formula; symmetry; system; method; remark; result
α-quartz silica; P3221, trigonal; F_i–N_O, total spin moment of 1 μB in the +1 charge state and 0 μB in the 0 charge state; DFT-HSE06; such energies were too low in their lab check; "vertical photoluminescence energy for electron capture at charge +1 4.52 eV; vertical electron photoionization energy of the defect in charge state 0 7.54 eV; vertical emission energy for radiative capture of a hole by the defect in charge state 0 0.29 eV; vertical valence-band-to-defect transition energy, initial charge +1 3.30 eV"
ordered Hf0.5Zr0.5O2; Pc, monoclinic; H_i–W_Hf, total spin moment of 1 μB in the +2 charge state and 2 μB in the +1 charge state, with a metastable structure in the +2 charge state; HISS; "the pair isn't bound at some charges; such values missed their lab check"; "vertical photoluminescence energy for electron capture at charge +2 2.06 eV; vertical electron photoionization energy of the defect in charge state +1 3.99 eV"
beta-silicon nitride; -; Vac_N–P_Si, on N bonded to 3 Si at 1.74 Å on average, magnetization 0 μB per cell at charge +2 and 1 μB per cell at charge +1; DD-r2SCAN; "one charge is never the lowest (negative U); such values missed their lab check"; "vertical photoluminescence energy for electron capture at charge +2 3.43 eV; vertical electron photoionization energy of the defect in charge state +1 6.41 eV; vertical emission energy for radiative capture of a hole by the defect in charge state +1 0.54 eV; vertical valence-band-to-defect transition energy, initial charge +2 3.52 eV"
alpha-alumina; R-3c, rhombohedral; As_O, total spin moment of 0 μB in the +3 charge state and 1 μB in the +2 charge state, with a metastable structure in the +2 charge state; DFT-HSE06; "it has rearranged away from the named sites; one charge is never the lowest (negative U); such energies were too low in their lab check"; "vertical photoluminescence energy for electron capture at charge +3 1.83 eV; vertical electron photoionization energy of the defect in charge state +2 5.56 eV; vertical emission energy for radiative capture of a hole by the defect in charge state +2 2.55 eV; vertical valence-band-to-defect transition energy, initial charge +3 6.29 eV"
m-hafnium oxide; -; Sn_Hf–C_O, on O bonded to 3 Hf at 2.08 Å on average, magnetization 1 μB per cell at charge +1 and 2 μB per cell at charge 0; DD-r2SCAN; "one charge is never the lowest (negative U); the spin is unsure; the host also self-traps holes; such values missed their lab check"; vertical emission energy for radiative capture of a hole by the defect in charge state 0 0.98 eV
diamond cubic Si; Fd-3m; Au on Si's site next to S on Si's site, net spin 2 μB at charge +1 and 1 μB at charge 0; DD-r2SCAN; "the spin is unsure; such values missed their lab check"; "vertical photoluminescence energy for electron capture at charge +1 0.48 eV; vertical electron photoionization energy of the defect in charge state 0 0.79 eV; vertical emission energy for radiative capture of a hole by the defect in charge state 0 0.36 eV; vertical valence-band-to-defect transition energy, initial charge +1 0.67 eV"
anatase TiO2; I41/amd; Sc on Ti's site, net spin 1 μB at charge 0 and 0 μB at charge -1; DFT-r2SCAN; "the same atoms are lower as another defect; such energies were too low in their lab check"; vertical photoluminescence energy for electron capture at charge 0 1.27 eV
w-aluminum nitride; -; Vac_N–Vac_Al, total spin moment of 1 μB in the -1 charge state and 0 μB in the -2 charge state; HISS; "a lower electronic state was found; such values missed their lab check"; "vertical photoluminescence energy for electron capture at charge -1 2.22 eV; vertical electron photoionization energy of the defect in charge state -2 4.74 eV; vertical emission energy for radiative capture of a hole by the defect in charge state -2 1.88 eV; vertical valence-band-to-defect transition energy, initial charge -1 4.40 eV"